{"formula": "Co", "sg": "P63/mmc", "case": "step along [0001] on the (10-10) surface, unreconstructed, terrace ending in a close pair of planes, one layer high, from the vicinal (3-1-20) surface with terraces 6.1 Å wide, lowest-energy edge termination in PBEsol, whose least coordinated atom is Co with 7 neighbours", "xc": "GGA-PBEsol", "remark": "such dipoles came out smaller than the few measured ones", "electric dipole moment of one repeat length of step (positive for work function change ΔΦ < 0) [D]": 0.179}